{"formula": "bare ruthenium(0001)", "case": "reaction Ru(EtCp)2 → C14H17Ru* + H* (by C-H scission; Ru(EtCp)2 = bis(ethylcyclopentadienyl)ruthenium) at a full inhibitor layer of benzaldehyde (bound by benzaldehyde → C7H5O* + ½ H2; 2.5 per nm²), less one molecule per cell,, 1.57 nm² cell", "xc": "optB88-vdW//r2SCAN+rVV10", "remark": "not checked against measurements", "transition-state energy (relative to the separated reactants) [eV]": -0.34, "activation barrier (from the adsorbed state) [eV]": 1.00, "shift of the transition-state energy by the inhibitor (inhibited less uninhibited surface, each at its best site) [eV]": 1.33, "reaction energy (from the separated reactants to the adsorbed products) [eV]": -0.86}
{"formula": "Cu2O(100) slab with 5.6 bridge-bonded OH per nm² (native Cu oxide model)", "case": "reaction O-H* + Ru(tmm)(CO)3 → O-Ru(CO)3(tmm·H)* (Ru(tmm)(CO)3 = tricarbonyl(trimethylenemethane)ruthenium) at a full inhibitor layer of acetic acid (bound by AcOH + OH* → C2H3O2* + H2O; 5.6 per nm²), less one molecule per cell,, 1.43 nm² cell", "xc": "HSE06-D3(BJ)//r2SCAN+rVV10", "remark": "not checked against measurements; other bonds change too", "transition-state energy (relative to the separated reactants) [eV]": 1.45, "activation barrier (from the adsorbed state) [eV]": 2.16, "shift of the transition-state energy by the inhibitor (inhibited less uninhibited surface, each at its best site) [eV]": 1.13, "reaction energy (from the separated reactants to the adsorbed products) [eV]": 1.05}
{"formula": "amorphous hydrogenated silicon carbonitride (a-SiCN:H) containing 39 at.% hydrogen (Si36N22C28H54 model)", "case": "reaction Si-CH3 + HCl → Si-Cl + CH4 of one molecule with one Si-CH3 bond, at one 1.87 Å bond picked as typical, with the attacked Si bonded to 1 H and 3 C, and the leaving C to 3 H and 1 Si at angles of 105°, 113° and 114° to the bond", "xc": "rev-vdW-DF2 on r2SCAN+rVV10 geometries", "remark": "barely checked against measurements; the glass is a bond-switching model; probably about 0.2 eV too low, to judge by coupled cluster on molecules; the highest of 2 saddles; a higher saddle may lie on the way", "transition-state energy (relative to the free gas and the empty glass) [eV]": 0.93, "activation barrier (from the molecule's lowest state beside the bond) [eV]": 1.53}
{"formula": "amorphous SiO2 film surface with an areal OH density of 4.1/nm²", "case": "reaction O-H* + Ru(tmm)(CO)3 → O-Ru(CO)3(tmm·H)* (Ru(tmm)(CO)3 = tricarbonyl(trimethylenemethane)ruthenium) at a full inhibitor layer of trimethoxy(propyl)silane (bound by Si(nPr)(OMe)3 + H* → SiC5H13O2* + CH4O; 2.8 per nm²), less one molecule per cell,, 1.45 nm² cell", "xc": "HSE06-D3(BJ)//r2SCAN+rVV10", "remark": "not checked against measurements; an unconfirmed saddle; one patch of a glass that a learned potential made; the slab has a lower form", "transition-state energy (relative to the separated reactants) [eV]": 0.84, "activation barrier (from the adsorbed state) [eV]": 1.68, "shift of the transition-state energy by the inhibitor (inhibited less uninhibited surface, each at its best site) [eV]": 0.72}
{"formula": "pristine (100) surface of TiN", "case": "reaction [C4H9O3P]H* + MoCl5 → [C4H9O3P]MoCl4* + HCl at a full inhibitor layer of butylphosphonic acid (bound by BuPO3H2 → PC4H10O3* + ½ H2; 5.6 per nm²), 1.78 nm² cell", "xc": "r2SCAN+rVV10", "remark": "not checked against measurements; from a constrained structure, not a true saddle", "transition-state energy (relative to the separated reactants) [eV]": 4.81}
{"formula": "a-Si3N4 surface bearing 4.3 NH2 groups and 4.3 NH groups per nm²", "case": "reaction [C3H4F3S]* + MoO2Cl2 → Cl* + [C3H4F3S]MoO2Cl at a full inhibitor layer of CF3C2H4SH (bound by CF3C2H4SH + NH2* → C3H4SF3* + NH3; 3.4 per nm²), 1.16 nm² cell", "xc": "HSE06-D3(BJ)//r2SCAN+rVV10", "remark": "not checked against measurements; from a constrained structure, not a true saddle; its edge-sharing tetrahedra may be unusually reactive; one patch of a glass that a learned potential made; the slab has a lower form; the true top may be higher", "transition-state energy (relative to the separated reactants) [eV]": -0.23, "activation barrier (from the adsorbed state) [eV]": 0.30}
{"formula": "bare tungsten(110)", "case": "reaction [S]* + SiH(NMe2)3 → NMe2* + [S]SiH(NMe2)2* (SiH(NMe2)3 = tris(dimethylamino)silane) at a full inhibitor layer of butanethiol (bound by BuSH → C4H9* + S* + ½ H2; 2.7 per nm²), 1.48 nm² cell", "xc": "rev-vdW-DF2//r2SCAN+rVV10", "remark": "not checked against measurements; an unconfirmed saddle", "transition-state energy (relative to the separated reactants) [eV]": 2.18, "activation barrier (from the adsorbed state) [eV]": 2.99}
{"formula": "bare molybdenum(110)", "case": "reaction [C4H9S]* + Mo(C6H6)2 → [C4H9S]Mo(C6H6)* + C6H6 at a full inhibitor layer of butanethiol (bound by BuSH → C4H9S* + ½ H2; 5.9 per nm²), 1.54 nm² cell", "xc": "rev-vdW-DF2//r2SCAN+rVV10", "remark": "not checked against measurements; a structure isn't fully relaxed; from a constrained structure, not a true saddle", "transition-state energy (relative to the separated reactants) [eV]": 6.77, "activation barrier (from the adsorbed state) [eV]": 7.02}
{"formula": "bare copper(111)", "case": "reaction [CH3S]* + HfCl4 → Cl* + [CH3S]HfCl3 at a full inhibitor layer of methanethiol (bound by MeSH → CH3S* + ½ H2; 6.1 per nm²), 1.48 nm² cell", "xc": "optB88-vdW//r2SCAN+rVV10", "remark": "not checked against measurements; from a constrained structure, not a true saddle", "transition-state energy (relative to the separated reactants) [eV]": -0.34, "activation barrier (from the adsorbed state) [eV]": 0.55}
{"formula": "amorphous Al2O3 film surface with an areal OH density of 7.2/nm²", "case": "reaction C6H13S* + H2 → HexSH + H* at a full inhibitor layer of hexanethiol (bound by HexSH + OH* → C6H13S* + H2O; 4.5 per nm²), 1.11 nm² cell", "xc": "r2SCAN+rVV10", "remark": "this method missed its lab check on layers' densities and losses; one patch of a glass that a learned potential made; the slab has a lower form", "transition-state energy (relative to the separated reactants) [eV]": 1.71, "reaction energy (from the separated reactants to the separated products) [eV]": 1.43}
{"formula": "amorphous InGaZnO4 film surface with an areal OH density of 6.9/nm²", "case": "reaction O-[C3H9Si]* + Hf(NMe2)4 → O-Hf(NMe2)3* + [C3H9Si]NMe2 (Hf(NMe2)4 = tetrakis(dimethylamido)hafnium) at a full inhibitor layer of (dimethylamino)trimethylsilane (bound by SiMe3(NMe2) + H* → SiC3H9* + C2H7N; 3.4 per nm²), 1.16 nm² cell", "xc": "optB88-vdW//r2SCAN+rVV10", "remark": "not checked against measurements; from a constrained structure, not a true saddle; one patch of a glass that a learned potential made; the slab has a lower form", "transition-state energy (relative to the separated reactants) [eV]": 1.87, "activation barrier (from the adsorbed state) [eV]": 2.74}
{"formula": "amorphous TiO2 film surface with an areal OH density of 4.1/nm²", "case": "reaction O-H* + Ru(tmm)(CO)3 → O-Ru(CO)3(tmm·H)* (Ru(tmm)(CO)3 = tricarbonyl(trimethylenemethane)ruthenium) at a full inhibitor layer of bis(dimethylamino)dimethylsilane (bound by SiMe2(NMe2)2 + H* → SiC4H12N* + C2H7N; 2.0 per nm²), less one molecule per cell,, 1.46 nm² cell", "xc": "r2SCAN+rVV10", "remark": "not checked against measurements; one patch of a glass that a learned potential made", "transition-state energy (relative to the separated reactants) [eV]": 0.42, "activation barrier (from the adsorbed state) [eV]": 1.21, "shift of the transition-state energy by the inhibitor (inhibited less uninhibited surface, each at its best site) [eV]": 0.14, "reaction energy (from the separated reactants to the adsorbed products) [eV]": -0.76}